DFT results

Y2Sc2Te2Se3S2 in P-1 (temperature: 600, bands: hse06, carriers: holes, doping: 19) was studied in strained cells' stresses (r2SCAN), where its longitudinal (P-wave) modulus fed into AMSET equals 88 GPa.
Within r2SCAN, Ba6O11PdTi2 in Immm is found to have a crystal density of 6.24 g/cm3, an E_hull (compound itself excluded from the hull) of 14 meV/atom and a cohesion energy of 5.79 eV per atom.
The (20-21) surface plane of 4H-silicon carbide was studied in r2SCAN (remark: may be polar), where its surface energy per unit area equals 3.45 J/m2. In the lab, SiC (hexagonal, P63mc) shows a mean surface energy of 3 J/m².
The (100) surface plane of Al3Pt6Sc2Ti in I4/mmm was studied in r2SCAN, where its work function equals 4.17 eV.
Within r2SCAN, AlAs3KLi2Na3 in P-1 is found to have a modulus of rigidity of 16 GPa and an elastic modulus of 39 GPa.
Within HSE06, Cs5RbIn2Bi2As2 in C2 is found to have a theoretical E_g^dir of 0.92 eV and a theoretical fundamental gap including spin–orbit effects of 0.61 eV.
Within r2SCAN, MnNSbTh in P4/nmm is found to have a magnetic moment per atom of 0.00 μB/atom.
Within r2SCAN, Al4Mg in P-3m1 (spin-orbit: if heavy) is found to have an α²F-weighted log-average phonon energy from r2SCAN, including any correction for SOC of 22.7 meV, a clean-limit λ_L (r2SCAN, SOC-corrected where applicable) of 24 nm, a ξ_clean (r²SCAN, incl. spin-orbit coupling correction, if any) of 1578 nm and a λ⟨ω²⟩ (r2SCAN, with any SOC correction) of 314 meV².
The (111) surface of LiTiZn2 in Fm-3m was studied in PBEsol, where its work function equals 3.57 eV.
Fe2MgO6Pt in R3 was studied in r2SCAN+U, where its volume equals 10.5 Å³ per atom.
AuBeCuSiTe4 in I-4 (temperature: 300) was studied in Boltzmann equation in PET-MAD, on a structure that the potential relaxed and DFT didn't, where its wave-like tunneling fraction of κ_L at 300 K from the Boltzmann transport equation with a machine learning potential equals 12.57 %, its relative weight of the four-phonon channel in the scattering of phonons that carry heat, from MLIP-based Boltzmann transport at 300 K equals 23.7 %, its cutoff MFP giving half of the total lattice thermal conductivity at 300 K by the BTE with a machine-learned force field equals 7.6 nm, its lattice thermal conductivity κ_a at 300 K (Boltzmann transport, ML potential) equals 0.81 W/m-K, its κ_L along b at 300 K (BTE, MLIP) equals 0.81 W/m-K and its phonon thermal conductivity along the c axis at 300 K from the BTE with an ML potential equals 0.67 W/m-K.
The (0001) surface plane of CaHf2N4Y in R-3m was studied in r2SCAN, where its surface energy per unit area equals 1.78 J/m2.
Within HSE06, Be2MgO3 in Imm2 is found to have a ΔH_f of -2.72 eV per atom.
HfReW2 in Fm-3m was studied in G₀W₀@r2SCAN, where its τ_e at 2 eV (G₀W₀) equals 10.7 fs, its single-shot GW inelastic MFP of excited electrons at 2 eV equals 4.6 nm, its single-shot GW inelastic MFP of excited electrons at 5 eV equals 1.0 nm, its G0W0 quasiparticle lifetime of holes 2 eV below the Fermi level equals 10.5 fs and its hole λ_inel (2 eV, G₀W₀) equals 4.8 nm.
B2Be2F4H3N3 in P3 was studied in TASK, where its theoretical smallest vertical gap minus fundamental gap at the TASK level equals 0.88 eV.
Within r2SCAN, the (11-20) surface plane of scandium aluminate in P63cm is found to have a valence band maximum below the vacuum level of 6.51 eV.